crystal & space group & system & functional & theoretical lowest direct band-gap energy E$_{dir}$ [eV] \\
\hline
cubic K2SnCl6 & Fm-3m & - & GGA-PBE & 2.449 \\
Cs$_{3}$KAg$_{2}$Sb$_{2}$ & Pm & +1.5% isotropic strain within the (001) plane & HSE06@PBE & 1.610 \\
ordered Cd$_{0.75}$Zn$_{0.25}$Se & P3m1 & - & GGA-PBEsol & 0.553 \\
HfSiC2 & R3m & - & GW (G0W0@PBE) & 1.685 \\